First-principles data

formula & space group & case & theory & calculated E_g^dir [eV] \\
\hline
WMo₃S₇Te & P3m1 & - & HSE06@PBE & 1.700 \\
ordered Zr₀.₂₅Hf₀.₇₅O₂ & P2/m & constrained to the ZrTi₃O₈ lattice & vdW-DF-cx & 4.135 \\